First-principles data

With PET-MAD-S 1.6+D3(BJ) (machine-learned potential), we obtain for 10H-zinc(II) sulfide (under uniaxial strain of -1.5% in the [11$\bar{2}$0] direction) a ΔE vs. the undeformed cell of 1.390 meV per atom and a uniaxial stress (tension positive) of -1.503 GPa.
With DFT-PBE, we obtain for tetragonal ordered Cd$_{0.5}$Zn$_{0.5}$Te in P$\bar{4}$m2, tetragonal a harmonic mean of the directional hole effective masses of 0.136 m0.
Calculations on rock-salt yttrium arsenide in Fm$\bar{3}$m, cubic with DFT-PBEsol yield a N(E) within ~0.2 eV of E$_{F}$ of 0.117 states/eV per atom, a direction-averaged Drude plasma frequency of 2.557 eV and a bulk resistivity × MFP, directional mean of 54.96 10⁻¹⁶ Ω m².
With PBE+U, we obtain for cubic Ni$_{4}$Mn$_{3}$SnO$_{12}$ in Im$\bar{3}$, cubic a largest local magnetic moment (spin contribution) of 3.920 μ_B.
With PET-MAD-S 1.6 (machine-learned potential), we obtain for rhombohedral In$_{3}$Al$_{2}$NSb$_{4}$ in R3m, rhombohedral (remark: without LO-TO splitting) a highest-frequency Γ mode without LO–TO splitting of 535 cm⁻¹.
Calculations on pyrite-type magnesium ditelluride (+3% (111) biaxial strain, out-of-plane dimension fixed) with HSE06@PBE yield a calculated VBM–CBM gap of 1.84 eV.
Calculations on orthorhombic TaVO$_{5}$ in Cmmm, orthorhombic (at 6 GPa) with DFT-r2SCAN yield a unit-cell parameter a of 7.242 Å, a b of 8.890 Å, a unit-cell parameter c of 7.136 Å, a volumetric mass density of 4.509 g cm⁻³, a mean NN distance of 1.804 Å and a shortest bond length from O to its first coordination sphere of 1.745 Å.
With DFT (LDA), we obtain for cubic ordered Hf$_{0.5}$Zr$_{0.5}$W$_{2}$ in F$\bar{4}$3m, cubic ((001) biaxial strain, ε = +4.5%) a N(E) within ~0.2 eV of E$_{F}$ of 0.497 states/eV per atom.